DFT results

## pristine Cu(111), H2O adsorbed on a full inhibitor layer of butanoic acid (bound by nPrCOOH → C4H7O2* + ½ H2; 6.1 per nm²), 1.48 nm² cell, gas at 10 Pa
transition-state theory on rev-vdW-DF2//r2SCAN+rVV10 results
remark: r2SCAN+rVV10 missed its lab check on layers' densities and losses; includes a rearrangement of the surface; may be too slow, as its settled product isn't used
log10 of the equilibrium fractional coverage by the intact molecule, ignoring reactions (250 °C): -7.2

## bare Ru(0001), HfCl4 adsorbed on a full inhibitor layer of (dimethylamino)dimethyl(octyl)silane (bound by SiMe2(nOct)(NMe2) → SiC12H28N* + ½ H2; 1.9 per nm²), 1.57 nm² cell, gas at 10 Pa
transition-state theory on optB88-vdW//r2SCAN+rVV10 results
remark: not checked against measurements; it binds more strongly between the inhibitors; the inhibitors move aside, over an unknown barrier; with estimated vibrations
log10 of the equilibrium fractional coverage by the intact molecule, ignoring reactions (250 °C): -4.6

## methylated amorphous SiO2 (a model of SiOCH), with 2.8 Si-CH3 and 1.4 OH per nm², dicobalt hexacarbonyl tert-butylacetylene adsorbed on a full inhibitor layer of (dimethylamino)trimethylsilane (bound by SiMe3(NMe2) + H* → SiC3H9* + C2H7N; 0.7 per nm²), 1.45 nm² cell, gas at 10 Pa
transition-state theory on ωB97M-V//r2SCAN+rVV10 results
remark: not checked against measurements; its electronic state is in doubt; one patch of a glass that a learned potential made; the slab may have a lower form; with estimated vibrations
log10 of the equilibrium fractional coverage by the intact molecule, ignoring reactions (250 °C): -7.3

## a-HfO₂ (6.7 OH/nm²) bearing O-WF₅* from O-H* + WF₆ → O-WF₅* + HF, H2 adsorbed, 1.19 nm² cell, gas at 10 Pa
transition-state theory on optB88-vdW//r2SCAN+rVV10 results
remark: not checked against measurements; one patch of a glass that a learned potential made; the precursor's own reaction is doubtful
log10 of the equilibrium fractional coverage by the intact molecule, ignoring reactions (250 °C): -7.9

## pristine W(110), H2O adsorbed on a full inhibitor layer of butyl(dimethylamino)dimethylsilane (bound by SiMe2(nBu)(NMe2) → SiC8H20N* + ½ H2; 2.0 per nm²), 1.48 nm² cell, gas at 10 Pa
transition-state theory on optB88-vdW//r2SCAN+rVV10 results
remark: r2SCAN+rVV10 missed its lab check on layers' densities and losses
log10 of the equilibrium fractional coverage by the intact molecule, ignoring reactions (250 °C): -9.5

## TiN (100), bare, tricarbonyl(cycloheptatriene)molybdenum adsorbed on a full inhibitor layer of 3-hexyne (bound by hexyne → C6H9* + ½ H2; 2.8 per nm²), 1.78 nm² cell, gas at 10 Pa
transition-state theory on optB88-vdW//r2SCAN+rVV10 results
remark: not checked against measurements; with estimated vibrations
log10 of the equilibrium fractional coverage by the intact molecule, ignoring reactions (250 °C): -7.3